DFT results

compound; space group; method; shear modulus (Hill average) [GPa]; Young's modulus (Hill average) [GPa]; elastic constant C11 [GPa]; elastic constant C12 [GPa]; elastic constant C13 [GPa]
CuAu-I ordered InGaAs2; P-4m2; r2SCAN; 36.16; 91.28; 118.5; 24.51; 47.67